Compound & Functional & Result \\
\hline
Ta in place of one Si atom 3.8 Å below the Co/Si-terminated CoSi2(110) surface & rev-vdW-DF2 & signed vertical distance of Ta above the clean slab's top atoms -3.70 Å; Ta displacement from the ideal lattice site 0.10 Å; closest tantalum–cobalt contact distance 2.38 Å; closest tantalum–silicon contact distance 2.71 Å; Bader charge on Ta 1.18 e; maximum host-atom displacement 0.17 Å \\
Ta in place of one Al atom 5.7 Å below the Al-terminated NiAl(100) surface & rev-vdW-DF2 & signed vertical distance of Ta above the clean slab's top atoms -5.69 Å; Ta displacement from the ideal lattice site 0.04 Å; closest tantalum–nickel contact distance 2.52 Å; closest tantalum–aluminum contact distance 2.91 Å; Bader charge on Ta 0.99 e; maximum host-atom displacement 0.09 Å \\